First-principles data

HSE06 hybrid DFT predicts that Sr$_{15}$CaNb$_{8}$O$_{24}$N$_{8}$ (space group Cm) has a computed VBM–CBM gap of 1.51 eV.
HSE06 hybrid DFT gives Ba$_{4}$Fe$_{4}$O$_{11}$ (space group Cmmm) a computed VBM–CBM gap of 2.01 eV.
DD-r2SCANH with spin-orbit coupling gives Ba$_{2}$Lu$_{2}$O$_{5}$ (space group Pbam) a computed VBM–CBM gap of 5.34 eV.
r2SCAN+rVV10 predicts that Fe$_{3}$Co$_{7}$ (space group C2/m) has a computed VBM–CBM gap of 0.00 eV.
HSE06+D3 gives CdZn3Te4 (space group I-42m) a computed VBM–CBM gap of 2.18 eV.
HSE06 hybrid DFT predicts that NaZn2GaSe4 (space group I-42m) has a computed VBM–CBM gap of 2.43 eV.
QSGW predicts that Cd$_{4}$TeS$_{3}$ (space group R3m) has a computed VBM–CBM gap of 1.37 eV.
r2SCAN+U predicts that MgMo2O4 (space group Fd-3m) has a computed VBM–CBM gap of 3.20 eV.
GW (G0W0@r2SCAN) gives KYTe2 (space group R-3m) (start: r²SCAN) a computed VBM–CBM gap of 2.64 eV.
HSE06 hybrid DFT gives ThSnPo (space group P4/nmm) a computed VBM–CBM gap of 0.00 eV.
r2SCAN meta-GGA predicts that NbSiSb (space group P4/nmm) has a computed VBM–CBM gap of 0.00 eV.
r2SCANh predicts that Zn8Ge4Si4AsP15 (space group P1) has a computed VBM–CBM gap of 1.89 eV.
G0W0 with spin-orbit coupling gives HgZn$_{2}$S$_{3}$ (space group Fdd2) a computed VBM–CBM gap of 2.26 eV.
HSE06 hybrid DFT predicts that Y$_{6}$TeO$_{12}$ (space group R$\bar{3}$) has a computed VBM–CBM gap of 4.75 eV.
HSE06 hybrid DFT gives GaSiO3 (space group I41/a) a computed VBM–CBM gap of 4.44 eV.
HSE06 hybrid DFT predicts that tetragonal SrSnO3 (space group I4/mcm) has a computed VBM–CBM gap of 3.48 eV. Experiment gives SrSnO3 (Pnma) a band gap of 3.93 eV.
r2SCAN+U+rVV10 gives CuMn$_{2}$O$_{5}$ (space group C2/c) a computed VBM–CBM gap of 0.79 eV.
HSE06 hybrid DFT predicts that K2Cu2SnTe4 (space group Ibam) has a computed VBM–CBM gap of 1.03 eV.
r2SCAN meta-GGA gives LaAg$_{2}$Cd (space group Fm$\bar{3}$m) a computed VBM–CBM gap of 0.00 eV.
HSE06 hybrid DFT predicts that HfSnO$_{4}$ (space group Cmmm) has a computed VBM–CBM gap of 4.12 eV.
DD-r2SCANH with spin-orbit coupling gives RbBaPO4 (space group Pnma) a computed VBM–CBM gap of 9.18 eV.
HSE06 hybrid DFT predicts that BaSr$_{2}$CoO$_{5}$ (space group I4/mcm) has a computed VBM–CBM gap of 1.98 eV.
HSE06 hybrid DFT gives Pb$_{2}$CdTeO$_{6}$ (space group C2/c) a computed VBM–CBM gap of 3.21 eV.
DD-r2SCANH with spin-orbit coupling predicts that Sb$_{2}$POF$_{13}$ (space group P2$_{1}$/c) has a computed VBM–CBM gap of 11.17 eV.